[r2SCAN+rVV10 with independent particles and HSE06's gap, where absorption reaches 1 per μm] alpha-SeO2, gap: HSE06, wavelength: 589, thickness: 500 (remark: by direct transitions alone, 0.28 eV above the indirect gap): photon energy at which absorption reaches 1 per μm = 5.34 eV
[anisotropic Eliashberg theory in PBEsol] Pb2InSnTe4 (space group R-3m): superconducting temperature by anisotropic Eliashberg theory = 3.0 K
[r2SCAN] monoclinic NaAlWO5 (space group Cc): calculated band gap = 3.7 eV
[r2SCAN] ZrO(SO4) (space group I-4m2): hydrostatic piezoelectric coefficient = 0.0 pC/N, largest piezoelectric shear coefficient = 18.8 pC/N, largest coupling of a shear thickness vibration = 6.0 %
[r2SCAN] cubic PdSn2 (space group Fm-3m): width of the hyperbolic range of photon energy = 0.00 eV, chroma C* = 5, lightness L* = 86, redness a* = -3, yellowness b* = 3, least plasma energy over polarisations = 6.67 eV
[r2SCAN+rVV10] Ba2AcPaO6 (space group R-3): formation energy = -3.6 eV/atom
[PBEsol] orthorhombic CeZr2O6 (space group Pca21): formation energy = -3.5 eV/atom
[HSE06] cubic Na3NbS4 (space group I-43m): calculated least direct gap = 2.70 eV